Simulation summary

compound	space group	functional	result
La6ZnSi2	Immm	r2SCAN	ε_2 at 3 eV excluding the intraband (Drude) term 10; ε_2 at 5 eV excluding the intraband (Drude) term 5.6
BaPd6Ag6	Immm	r2SCAN	ε_2 at 0.5 eV excluding the intraband (Drude) term 61; ε_2 at 0.75 eV excluding the intraband (Drude) term 54; ε_2 at 1 eV excluding the intraband (Drude) term 33; ε_2 at 1.25 eV excluding the intraband (Drude) term 21; ε_2 at 1.5 eV excluding the intraband (Drude) term 17; ε_2 at 2 eV excluding the intraband (Drude) term 13
FeNi2	Cmcm	r2SCAN	ε_2 at 0.5 eV excluding the intraband (Drude) term 60; ε_2 at 0.75 eV excluding the intraband (Drude) term 39; ε_2 at 1 eV excluding the intraband (Drude) term 26; ε_2 at 1.25 eV excluding the intraband (Drude) term 26; ε_2 at 1.5 eV excluding the intraband (Drude) term 28; ε_2 at 2 eV excluding the intraband (Drude) term 25
Ba2Ir3Al9	Cmcm	r2SCAN	ε_2 at 0.5 eV excluding the intraband (Drude) term 30; ε_2 at 0.75 eV excluding the intraband (Drude) term 19; ε_2 at 1 eV excluding the intraband (Drude) term 16; ε_2 at 1.25 eV excluding the intraband (Drude) term 18; ε_2 at 1.5 eV excluding the intraband (Drude) term 18; ε_2 at 2 eV excluding the intraband (Drude) term 18
La8Ga2Ge	C2/m	r2SCAN	ε_2 at 0.5 eV excluding the intraband (Drude) term 88; ε_2 at 0.75 eV excluding the intraband (Drude) term 58; ε_2 at 1 eV excluding the intraband (Drude) term 45; ε_2 at 1.25 eV excluding the intraband (Drude) term 37; ε_2 at 1.5 eV excluding the intraband (Drude) term 32; ε_2 at 2 eV excluding the intraband (Drude) term 25
Y4GeSiC	Cmcm	r2SCAN	ε_2 at 0.5 eV excluding the intraband (Drude) term 20; ε_2 at 0.75 eV excluding the intraband (Drude) term 22; ε_2 at 1 eV excluding the intraband (Drude) term 16; ε_2 at 1.25 eV excluding the intraband (Drude) term 15; ε_2 at 1.5 eV excluding the intraband (Drude) term 14; ε_2 at 2 eV excluding the intraband (Drude) term 17
Mg5Pd3	I4/mcm	r2SCAN	ε_2 at 0.5 eV excluding the intraband (Drude) term 130; ε_2 at 0.75 eV excluding the intraband (Drude) term 51; ε_2 at 1 eV excluding the intraband (Drude) term 30; ε_2 at 1.25 eV excluding the intraband (Drude) term 13; ε_2 at 1.5 eV excluding the intraband (Drude) term 9.1; ε_2 at 2 eV excluding the intraband (Drude) term 6.7
La2Te	Cmcm	r2SCAN+rVV10	ε_2 at 3 eV excluding the intraband (Drude) term 5.3; ε_2 at 5 eV excluding the intraband (Drude) term 7.9